Calculated properties

## B2AsP in P-4m2
G₀W₀@r2SCAN (with r2SCAN's spin-orbit coupling added) results
theoretical least direct gap by G0W0 with spin-orbit coupling: 2.14 eV
theoretical excess of the least direct gap over the band gap by G0W0 with spin-orbit coupling: 0.18 eV

## vacancy-ordered double perovskite Cs2SnCl6 in Fm-3m
G₀W₀@r2SCAN (with r2SCAN's spin-orbit coupling added) results
theoretical least direct gap by G0W0 with spin-orbit coupling: 5.62 eV
theoretical excess of the least direct gap over the band gap by G0W0 with spin-orbit coupling: 0.00 eV

## ZnBe4Te5 in I-4m2
G₀W₀@r2SCAN (with r2SCAN's spin-orbit coupling added) results
theoretical least direct gap by G0W0 with spin-orbit coupling: 2.82 eV
theoretical excess of the least direct gap over the band gap by G0W0 with spin-orbit coupling: 0.00 eV

## Be2AlVO6 in P-1
G₀W₀@r2SCAN results
theoretical least direct gap by G0W0 with spin-orbit coupling: 3.57 eV
theoretical excess of the least direct gap over the band gap by G0W0 with spin-orbit coupling: 0.10 eV